DFT results

## In₄Ga₄SSe₇ (space group P3m1, #156), -0.75% (0001) biaxial strain
r2SCAN+D3(BJ) results
reciprocal of the direction-averaged inverse hole effective mass: 0.463 m_0
elastic strain energy: 1.054 meV/atom
mean in-plane stress (negative in compression): -0.812 GPa

## AlCu (space group R3̄m, #166), +2.4% axial strain along [0001] at fixed cross-section
EAM (force field) results
remark: without LO-TO splitting
highest optical phonon frequency at Γ: 297 cm^-1